According to PBEsol, a neutral vacant Pd site (VPd) (4-fold site) in Pd2P [P31m] (27-atom supercell, P-rich conditions) has a defect formation energy of 0.16 eV. At the MACE-MPA-0 (machine-learned potential) level, a neutral vacant Sb site (VSb) (site 1 of 2) in Sc6AsP2Sb3 [C2/m] (36-atom supercell, referenced to the pure elements) shows a defect formation energy of 1.84 eV.